Computed values

Compound & Symmetry & Theory & Result \\
\hline
hexagonal GaNiZr & P-62c & r2SCAN & density 7.82 g/cm³; energy above competing phases -45 meV/atom; cohesive energy 5.09 eV/atom; states at Fermi level 0.35 per eV per atom \\
monoclinic GaZn3Sr4H4 & Pm & r2SCAN & density 3.89 g/cm³; cohesive energy 2.33 eV/atom; states at Fermi level 0.388 per eV per atom \\
rhombohedral Fe8Zr3Mg & R3m & r2SCAN & density 7.08 g/cm³; energy above competing phases 27 meV/atom; cohesive energy 4.80 eV/atom; states at Fermi level 0.49 per eV per atom \\
monoclinic Ti2Li6O7 & C2/c & r2SCAN & density 3.07 g/cm³; energy above competing phases -1 meV/atom; cohesive energy 5.28 eV/atom \\